{"formula": "Ga2AlN3", "sg": "Immm", "case": "-3% uniaxial strain along [100], other dimensions held", "xc": "DFT (PBEsol)", "average nearest-neighbor distance [Å]": 2.036, "shortest N–X distance (X in the first shell) [Å]": 2.017, "longest N bond length in the first coordination shell [Å]": 2.088}
{"formula": "rhombohedral Ca₂P (calcium phosphide)", "sg": "R3̄m, #166", "case": "(0001) in-plane biaxial strain of -1.5%, no out-of-plane cell relaxation", "xc": "r2SCAN+D3(BJ)", "average nearest-neighbor distance [Å]": 2.802, "shortest P–X distance (X in the first shell) [Å]": 2.802, "longest P bond length in the first coordination shell [Å]": 2.802}
{"formula": "tetragonal Au₅HCl₄", "sg": "I4/mmm, #139", "case": "lattice fixed to that of Au₅HBr₄", "xc": "r2SCAN+D3(BJ)", "average nearest-neighbor distance [Å]": 2.207, "average nearest-neighbor distance at the 2-coordinate Cl site [Å]": 2.463}
{"formula": "trigonal yttria (Y₂O₃)", "sg": "P3̄m1, #164", "case": "lattice fixed to that of La₂O₃", "xc": "DFT (PBEsol)", "average nearest-neighbor distance [Å]": 2.395, "average nearest-neighbor distance at the 7-coordinate Y site [Å]": 2.506}